Task: estimate the PET-OMAD-S (machine-learned potential) result for orthorhombic Mg₂ZnAs₂ (space group Ibam, orthorhombic).
Answer: average volume per atom 19.4 Å³/atom

Task: estimate the BEEF-vdW result for trigonal Ti₃CrAl₂C₂ (space group P3m1, trigonal).
Answer: calculated electronic band gap 0.00 eV

Task: estimate the N12 result for tetragonal FePt₂Ag (space group P4/mmm, tetragonal).
Answer: ΔHf -0.11 eV atom⁻¹

Q: What does r2SCAN give for hexagonal RbBeAs (space group P6₃/mmc, hexagonal) (in the unit cell of RbBeP)?
A: The elastic stiffness coefficient c33 is 97.69 GPa, the elastic stiffness coefficient c44 is 21.98 GPa, the Poisson's ratio (Hill) is 0.240, the longitudinal sound speed in the polycrystalline material is 5.056 km/s, the speed of sound (shear waves, polycrystal) is 2.958 km/s and the Debye temperature from elastic constants is 346.2 K.

Task: estimate the rVV10 result for V3Mn4Ga (space group Pmmm) (remark: doubtful).
Answer: average volume per atom 12.2 Å³/atom

Task: estimate the SevenNet-0 (machine-learned potential) result for Cd2Gd (space group Fd-3m).
Answer: ΔHf -0.28 eV atom⁻¹

Task: estimate the LDA result for monoclinic tungsten triselenide (WSe₃) (space group C2/m, monoclinic).
Answer: electronic DOS in a window of about ±0.4 eV centered on the Fermi energy 0.552 states/eV per atom

Q: What does PBEsol give for trigonal W₂Ru₇Co (space group P3m1, trigonal)?
A: The ΔHf is 0.08 eV atom⁻¹.